Simulation summary

trigonal CaSb4Te7 (#164) by r²SCAN => formation energy from the elements -0.41 eV per atom